Computed values

RPBE-D3//r²SCAN+rVV10 predicts that the MeOH adsorbate on a clean AlN(10-10) surface (coverage 1.08 per nm², reacted: split into CH3O (on Al) and H (on N), 1 O-H bond opened) (remark: not checked against measurements; other products may be lower) has a ΔE_ads, reactive, from the gas phase (exothermic < 0) of -2.81 eV.

DFT (r2SCAN) gives ruthenium aluminide (Pm-3m, cubic) (fully relaxed (110)[001] shear deformation) (remark: run without spin, though a magnetic state lies lower at the highest stress; past the first instability in r2SCAN) an energy increase ΔE relative to the unsheared crystal at 21% shear strain of 199.8 meV per atom, an energy increase ΔE relative to the unsheared crystal at 24.5% shear strain of 253.0 meV per atom and an energy increase ΔE relative to the unsheared crystal at 28% shear strain of 304.8 meV per atom.

HSE06 (partly with r²SCAN force constants) + T-matrix and Boltzmann transport gives the Au_Si defect in zinc blende GeSi (F-43m, cubic) (ordered structure, -1 charge state, defect concentration 1×10²⁰ cm⁻³, electron-phonon scattering neglected) (remark: the same calculation in r2SCAN missed its lab check on dopants that give free carriers; rough, as its electronic state depends on the k-points; the real, disordered material conducts heat much less well; the force constants are rough) a mean inverse phonon lifetime at 0.5 THz from the defect mass difference alone of 0.055 ns⁻¹, a mean inverse phonon lifetime at 1 THz from the defect mass difference alone of 1.2 ns⁻¹, a mean inverse phonon lifetime at 1.5 THz from the defect mass difference alone of 13 ns⁻¹, a mean inverse phonon lifetime at 2 THz from the defect mass difference alone of 180 ns⁻¹, a mean inverse phonon lifetime at 3 THz from the defect mass difference alone of 55 ns⁻¹ and a mean inverse phonon lifetime at 4 THz from the defect mass difference alone of 38 ns⁻¹.

ωB97M-V//ωB97X-D3(BJ) predicts that Cl⁺ elimination from TaClBr⁺ in vacuum to yield TaBr (remark: not checked against measurements; includes a large, rough spin-orbit shift; a ground state's spin is unsure) has a fragmentation energy at 0 K of 10.29 eV.

B3LYP-D4/C-PCM gives the intermediate in the aqueous oxidation of the Si-H bond of Si(SiH3)3-H (a cluster model of silicon) by ClO⁻ (3 further explicit waters, etchant at 1 mol/L, multistep oxidation; at this point: adduct) a distance between the central Si and the leaving H of 1.496 Å, a new Si–O bond length of 1.930 Å and an angle between the newly formed bond and the leaving-group bond of 90 deg.

PBEsol (partly with r²SCAN force constants) + T-matrix and Boltzmann transport gives interstitial C in BN (F-43m) (charge +1, 1 unpaired electron, no free-carrier scattering, 1e20 defects/cm³, 300 K, relaxation-time approximation) (remark: the same calculation in r2SCAN missed its lab check on dopants that give free carriers; the defect's scattering is probably a little low; leaves out scattering by the defect's spin or reorientation; from a small supercell, whose images affect the defect strongly) a phonon frequency f_50 at 50% of the accumulated κph of 6.1 THz and a phonon mean free path ℓ at which the normalised accumulated κ is 50% of 410 nm.

DFT (PBEsol) gives vacancy-compensated antipolar Pbca-ZrO2 (3.12 cation% La, 3.12 cation% Y, 1.56% of O sites vacant) (zero external stress, random alloy modelled by one Zr30LaYO63 SQS) (remark: not checked against measurements) a short lattice constant of the pseudocubic cell of 5.040 Å, a median of the three pseudocubic lattice parameters of 5.105 Å and a longest pseudocubic lattice parameter of 5.266 Å.

ωB97M-V//ωB97X-D3(BJ) predicts that the gas-phase dissociation ZnMe2(py)⁺ → ZnMe2 + pyridine⁺ (py: pyridine) (remark: not checked against measurements) has a fragmentation energy at 0 K of 2.07 eV.

RPBE + dilute-defect thermodynamics with r²SCAN vibrations predicts that Al vacancy in Os2Al3 (I4/mmm) (site of multiplicity 4 and symmetry 4mm) (remark: the same calculation in r2SCAN missed its lab check on diffusion in compounds; uses lower magnetic states in which it wasn't relaxed) has a log10 ceq (per lattice site) at 400 °C, stoichiometric composition of -15.5, a log10 of the equilibrium defect concentration per lattice site at 400 °C with 0.2 at.% excess Al of -18.7 and a log10 of the equilibrium defect concentration per lattice site at 400 °C with 0.2 at.% excess Os of -12.4.

r²SCAN+rVV10//rev-vdW-DF2 predicts that CH3CHO adsorbed on Ni-terminated δ-Ni2Si(100) (axes b < a < c) (remark: the same calculation in rev-vdW-DF2 missed its lab check) has a ΔE_ads (negative for stable adsorption) of -1.10 eV and a formation energy (gas-phase references: CH4, H2O, H2) of 1.78 eV.

r²SCAN+rVV10//rev-vdW-DF2 gives MoF5* → MoF4* + F* on the Si-terminated (10-11) surface of hexagonal MoSi2 (remark: the same calculation in rev-vdW-DF2 missed its lab check; the surface itself rearranges; it probably has a faster way to split; further bonds break past the saddle) a reaction barrier measured from the adsorbed reactant of 0.28 eV and a transition-state energy referenced to the vapor-phase reactant of -2.68 eV.

scalar-relativistic r²SCAN gives an isolated pair of neutral Kr and Mo atoms (lowest electronic state found, the interaction energy over the bare nuclei's repulsion) (remark: not checked against measurements) a ratio of the interatomic potential to the unscreened nuclear Coulomb repulsion at 0.7 Å of 0.0237, a ratio of the interatomic potential to the unscreened nuclear Coulomb repulsion at 0.8 Å of 0.0171, a ratio of the interatomic potential to the unscreened nuclear Coulomb repulsion at 0.9 Å of 0.0124, a ratio of the interatomic potential to the unscreened nuclear Coulomb repulsion at 1 Å of 0.00900, a ratio of the interatomic potential to the unscreened nuclear Coulomb repulsion at 1.1 Å of 0.00654 and a ratio of the interatomic potential to the unscreened nuclear Coulomb repulsion at 1.2 Å of 0.00475.

hybrid DFT (HSE06) predicts that monoclinic (P21/c) ZrO2 with Ti on 3.12% of the cation sites (stress-free, one quasi-random Zr31TiO64 cell) (remark: not checked against measurements) has a theoretical band-gap energy (counting any defect levels) of 4.74 eV.

DFT (r2SCAN) gives wurtzite AlN with 8.33% La on the cation sublattice, the La atoms occupying only every other basal plane (Al44La4N48 supercell, cell shape and volume relaxed to zero stress) (remark: not checked against measurements) an a of 3.179 Å and a lattice constant c of 5.100 Å.

ωB97M-V//ωB97X-D3(BJ) gives gas-phase fragmentation of the CFBr2⁻ anion to F⁻ and neutral CBr2 (remark: not checked against measurements) a fragmentation energy at 0 K of 3.25 eV.

r²SCAN+rVV10 gives a Cl atom (bonded to 3 Ru of the surface) of the adsorbed product of the step WCl5 → WCl4* + Cl* on pristine Ru(0001) (surface concentration Γ = 0.99 nm⁻²) (remark: the product may have lower forms) a shortest Cl–Ru_surf bond distance of 2.47 Å, a max. Cl-Ru bond length (adsorbate-substrate) of 2.48 Å and a height along the surface normal, measured from the adsorbate-free slab's topmost heavy atom of 1.9 Å.

r²SCAN + spin-orbit coupling predicts that A15 IrV3 (r²SCAN geometry) has a ballistic conductance per unit area across the (001) plane of 0.516 ×10¹⁵ S/m², a ballistic conductance per unit area across the (110) plane of 0.513 ×10¹⁵ S/m² and a ballistic conductance per unit area across the (111) plane of 0.530 ×10¹⁵ S/m².

r²SCAN-D4//ωB97X-D3(BJ) predicts that the gas-phase bond fission of WF5(OH) yielding WF4(OH) + F (remark: not checked against measurements) has a bond dissociation energy D_0 of 5.14 eV.

transition-state theory on optB88-vdW//r²SCAN+rVV10 predicts that the reaction [C6H5S]* + HfCl4 → Cl* + [C6H5S]HfCl3 at a full inhibitor layer of benzenethiol (bound by PhSH + OH* → C6H5S* + H2O; 4.2 per nm²) on amorphous HfO2 with 6.7 OH/nm² (1.19 nm² slab cell, gas phase at 10 Pa) (remark: not checked against measurements; in the adsorbed product the ligand only bridges to the surface; one patch of a glass that a learned potential made; other bonds change too; with estimated vibrations) has a common logarithm of the net per-site reaction rate in s⁻¹ at 150 °C, competition from other reactions ignored of -3.5, a common logarithm of the net per-site reaction rate in s⁻¹ at 250 °C, competition from other reactions ignored of -3.1 and a common logarithm of the net per-site reaction rate in s⁻¹ at 350 °C, competition from other reactions ignored of -2.8.

DD-RSH-CAM gives the Pd_Si defect in GeSi3 (P-4m2, tetragonal) (ordered alloy, Wyckoff position 1c coordinated by 4 Si atoms at 2.36 Å on average) a nearest-neighbor Pd-Si distance (charge state +1) of 2.36 Å, a displacement of Pd from the lattice site in charge state +1 of 0.07 Å, a nearest-neighbor Pd-Si distance (charge state 0) of 2.32 Å, a displacement of Pd from the lattice site in charge state 0 of 0.25 Å, a nearest-neighbor Pd-Si distance (charge state -1) of 2.32 Å and a displacement of Pd from the lattice site in charge state -1 of 0.19 Å.

optB88-vdW//rev-vdW-DF2 predicts that the loss of one H atom from adsorbed CH2CHCCH to the Cu(111) surface, leaving CH2CHCC* and H* (remark: not checked against measurements) has a ΔrE for separately adsorbed species of 0.36 eV.

r²SCAN-D4//ωB97X-D3(BJ) gives the gas-phase dissociative electron attachment e⁻ + CoFCl → CoF⁻ + Cl (remark: not checked against measurements) a thermochemical threshold Eth(0 K) of 2.79 eV.

r²SCAN+rVV10 gives bis(cyclopentadienyl)dimethylhafnium adsorbed on amorphous Al2O3 with 7.2 OH/nm² (1.11 nm² surface unit cell) (remark: not checked against measurements; includes a surface proton's move; one patch of a glass that a learned potential made; the slab has a lower form) an energy of molecular adsorption, with negative values meaning bound of -1.02 eV.

DLPNO-CCSD(T)/CBS//B3LYP-D4 plus ωB97M-V/SMD solvation with no outer waters predicts that the reaction [Au(H2O)4]³⁺ + C2H3O2⁻ ⇌ [Au(C2H4O2)(OH)(H2O)2]²⁺ + H2O in aqueous solution (ligand, in any protonation state: acetate) (remark: the same calculation in ωB97M-V/SMD missed its lab check; the method's mean absolute error on like measurements is 9.5 log units) has a lg K for complex formation at 25 °C of 29.6.

DFT (PBEsol) predicts that the Zn atom at the Σ3 twist boundary on the (110) plane of bcc Mo (0.84 nm² per solute atom) (remark: the same calculation in r2SCAN missed its lab check) has a ΔE_seg for the most stable segregation site, bulk Mo substitutional reference (negative = attractive) of -0.12 eV.

LDA on r²SCAN+rVV10 geometries predicts that an isolated slab with 6 metal-atom layers built from bulk P21/c Hf0.5Zr0.5O2 in the (001) orientation (alternating Hf/Zr layers, coverage of 3 H2O per 27 Å² surface cell on each side) (remark: not checked against measurements; some molecules are loosely bound and turn easily; sensitive to the arrangement of H) has a magnitude of the vacuum potential step across the slab of 0.19 eV.

ωB97X-D3(BJ) predicts that gaseous WCl5(PMe3)⁺ (singlet, cation of: pentachloro(trimethylphosphine)tungsten) has a largest Cl–W–P bond angle of 172 deg.

DFT (r2SCAN) predicts that the C11b MoSi2(110) / about 5 Å of melt-quenched TaN / C11b MoSi2(110) junction (lowest-energy of 3 small samples, layers listed bottom to top, close-packed rows parallel) (remark: a learned potential made the glass) has a mean net Bader charge on interlayer Ta of 1.78 e and a mean net Bader charge on interlayer N of -1.65 e.

TASK on r²SCAN geometries gives Si3Ge (P-4m2) with a substitutional B concentration of 7.5×10²⁰/cm³ (6.25% of Ge lattice sites) (non-SOC calculation, ordered alloy host at its undoped r2SCAN lattice constants, periodic neutral impurity array) (remark: not checked against measurements) a VBM position above EF in the charged, jellium-compensated undoped cell with the same hole count of 0.317 eV.

r²SCAN+rVV10 predicts that the reaction Ru(EtCp)2 → C14H17Ru* + H* (by C-H scission; Ru(EtCp)2 = bis(ethylcyclopentadienyl)ruthenium) at a full inhibitor layer of trimethoxy(propyl)silane (bound by Si(nPr)(OMe)3 → SiC5H13O2* + CH2O* + ½ H2; 2.0 per nm²), less one molecule per cell, on bare W(110) surface (1.48 nm² surface unit cell) (remark: the reference layer relaxed to a lower form) has a TS bond length of the reacting C–H pair of 1.47 Å, a TS bond length of the reacting H–W pair of 1.82 Å and a TS bond length of the reacting C–W pair of 2.27 Å.

rev-vdW-DF2 predicts that one Al atom adsorbed on bare NiSi(010) (Pnma, b < a and b < c) (remark: the same calculation in r2SCAN+rVV10 missed its lab check on barriers; the thin slab distorts; the surface is metastable, as it has a lower form) has a hopping barrier along the easiest diffusion direction of 0.766 eV.

transition-state theory on ωB97M-V//r²SCAN+rVV10 predicts that the reaction N-H* + Mo(NtBu)2(NMe2)2 → N-Mo(NtBu)2(NMe2)* + HNMe2 (Mo(NtBu)2(NMe2)2 = bis(tert-butylimido)bis(dimethylamido)molybdenum) at a full inhibitor layer of acetylacetone (enol) (bound by Hacac + NH2* → C5H7O2* + NH3; 3.4 per nm²), less one molecule per cell, on amorphous Si3N4, surface groups: 4.3 NH2/nm² + 4.3 NH/nm² (1.16 nm² slab cell, gas phase at 10 Pa) (remark: not checked against measurements; crowded by its periodic images; from a constrained structure, not a true saddle; its edge-sharing tetrahedra may be unusually reactive; one patch of a glass that a learned potential made; the slab has a lower form; with estimated vibrations) has an Arrhenius activation energy of the reaction from the adsorbed state at 250 °C of 3.23 eV and a log10 of the surface reaction rate constant relative to the adsorbed state, k in s⁻¹, T = 250 °C of -20.4.